Sr2MgAu3Al4 (P-4m2, #115), neutral antisite gold on the aluminum sublattice (site 2 of 3), 30-atom cell
functional: GGA-PBEsol
electronic DOS in a window of about ±0.4 eV centered on the Fermi energy: 0.502 states/eV per atom

SrAuAs (P-6m2, #187), neutral antisite gold on the arsenic sublattice, 24-atom cell
functional: r²SCAN
electronic DOS in a window of about ±0.4 eV centered on the Fermi energy: 0.260 states/eV per atom

LiBr (lithium bromide), thin (11-20)-oriented layer, about 8 Å thick, with F for the outermost Br
functional: PBEsol+D3(BJ)
ionisation energy: 6.4 eV

In3GaTe4 (Cmmm), neutral In vacancy (site 1 of 2), 32-atom cell
functional: GGA-PBEsol
electronic DOS in a window of about ±0.4 eV centered on the Fermi energy: 0.387 states/eV per atom

La2FeAlO6 (I4/m), neutral Fe vacancy, 40-atom cell, from the pure elements
functional: r²SCAN
remark: not the ground state; doubtful
E_f: 5.9 eV

Na2Cu2ZrS4 (C2/m), (001) surface, 6.5 Å film
functional: mBEEF
ionisation energy: 3.0 eV

Pd5In6 (C2/m, #12), neutral vacant indium site (12-fold site), 33-atom cell
functional: GGA-PBEsol
electronic DOS in a window of about ±0.4 eV centered on the Fermi energy: 0.379 states/eV per atom

Zr2V3Ir (R-3m, #166)
functional: optB88-vdW
electronic DOS in a window of about ±0.4 eV centered on the Fermi energy: 0.938 states/eV per atom